* marcasite FeS$_{2}$, 57Fe Mössbauer spectroscopy: DFT (r2SCAN) Fe IS vs. α-Fe 0.25 mm/s, quadrupole splitting (QS) at the Fe site -0.47 mm/s, electric field gradient (EFG) V$_{zz}$ at iron nuclei -2.54 ×10²¹ V/m², iron electric field gradient (EFG) asymmetry parameter 0.81
* orthorhombic ReFeP (Pnma), 57Fe Mössbauer spectroscopy: DFT (r2SCAN) Fe IS vs. α-Fe 0.18 mm/s, quadrupole splitting (QS) at the Fe site 0.32 mm/s, electric field gradient (EFG) V$_{zz}$ at iron nuclei 1.66 ×10²¹ V/m², iron electric field gradient (EFG) asymmetry parameter 0.97